Simulation summary

ordered HfTe₁.₂₅S₀.₇₅ [Cm, #8] by HISS+SOC (remark: doubtful: the gap is so narrow that the bands may be crossed or inverted) → calculated smallest direct gap 0.213 eV
PbSrPBr [R3m, #160] by LDA → calculated smallest direct gap 1.338 eV
BSe [P3̄m1, #164] by HSE06+D3(BJ) → calculated smallest direct gap 4.010 eV, median energy of the optical transitions 7.242 eV
Sr₆SSe₃Te₂ [C2/m, #12] by HSE06 → calculated smallest direct gap 2.810 eV
C₆H₁₀O₆ [C2, #5], at 2 GPa by GW (G0W0 from HSE06) → calculated smallest direct gap 8.324 eV
C₄H₁₀N₄S₂ [P2₁/c, #14] by vdW-DF-cx → calculated smallest direct gap 3.586 eV
CdSr₄O₅ [C2/m, #12] by HSE06 → calculated smallest direct gap 3.998 eV
Na3Cu3As2Se2S6 [P1], on the lattice of Na3Cu3P2Se2S6 by optB88-vdW → calculated smallest direct gap 0.951 eV
α-HgS, +0.75% equibiaxial strain in (112̄0) by r2SCANh → calculated smallest direct gap 2.600 eV [measured: unstrained HgS (P3121): band gap = 2.0 eV (red form)]
ordered Ba₂SiN₂BrI₀.₅Cl₀.₅ [P1, #1], lattice fixed to that of Ba₄C₂N₄Br₂ICl by HSE06 → calculated smallest direct gap 3.679 eV
Pb₂In₂S₃Po₂ [P3̄m1, #164] by r2SCAN+rVV10 (remark: doubtful: the gap is so narrow that the bands may be crossed or inverted) → calculated smallest direct gap 0.083 eV
ordered Hg₀.₂₅Zn₀.₇₅S₀.₂₅Te₀.₇₅ [R3m, #160], +1.5% biaxial (0001) strain at constant perpendicular cell length by HSE06 → calculated smallest direct gap 0.578 eV
C₄H₆N₂S₂Sn [Pmmn, #59] by PBEsol+D3(BJ) → calculated smallest direct gap 3.989 eV
GeSc₂S₂Te₂ [Imm2, #44], +0.75% uniaxial strain parallel to [010] by r2SCAN (remark: doubtful: the gap is so narrow that the bands may be crossed or inverted) → calculated smallest direct gap 0.658 eV
MgTiF₆ [P3̄1c, #163], +3% uniaxial strain parallel to [0001] by HSE06 → calculated smallest direct gap 6.993 eV, energy relative to the unstrained cell 3.326 meV/atom, uniaxial stress, positive in tension 3.150 GPa
NaInGa₄Se₈ [P4̄2m, #111], lattice fixed to that of CuInGa₄Se₈ by optB86b-vdW → calculated smallest direct gap 0.843 eV
Pb₂CdSeO₆ [Fm3̄m, #225] by HSE06 → calculated smallest direct gap 2.349 eV
K4CdZnSn2 [C2/m] by HSE06 → calculated smallest direct gap 0.835 eV
YSc₂Al₂N₅ [I4/mmm, #139] by r2SCAN → calculated smallest direct gap 0.394 eV
MoOBrCl₃ [P1, #1] by r2SCAN0 → calculated smallest direct gap 2.556 eV
CaSn4Se5 [R-3m], +3.6% shear strain between [0001] and [11-20] by HSEsol → calculated smallest direct gap 0.177 eV
MgPbZn₄Te₆ [P3m1, #156] by GLLB-SC → calculated smallest direct gap 1.719 eV
ordered Sn₀.₅Ge₀.₅O₂ [Cmmm, #65], -2.4% equibiaxial strain in (100) by HSE06 → calculated smallest direct gap 3.372 eV
Ag₃GeF₇ [R3m, #160] by GW (G0W0 from HSE06) → calculated smallest direct gap 4.079 eV
CaSeO₃ [P2₁/c, #14], +0.75% equibiaxial strain in (010) by r2SCAN → calculated smallest direct gap 4.975 eV
CsRbSb₂O₅ [P1, #1] by DD-r2SCANH → calculated smallest direct gap 6.012 eV
Cu₂ZnHfS₄ [Pmn2₁, #31] by HSE06 → calculated smallest direct gap 2.623 eV, hole mass (harmonic mean over directions) 0.900 m_e
CsRbK2Sr4Bi4 [I4mm], -0.8% biaxial strain in the (001) plane by PBEsol → calculated smallest direct gap 0.673 eV
AgGaSTe [Ima2], at 4.5 GPa by HSE06 → calculated smallest direct gap 1.400 eV, hole mass (harmonic mean over directions) 0.621 m_e
Pb₄SnSe₃Te₂ [R3m, #160], +1.5% biaxial (112̄0) strain at constant perpendicular cell length by PBEsol → calculated smallest direct gap 0.256 eV
Ba₂HfGeO₆ [P4/mmm, #123] by revTPSS → calculated smallest direct gap 3.245 eV
PbLaBiZrO₆ [R3, #146] by mBJ → calculated smallest direct gap 3.732 eV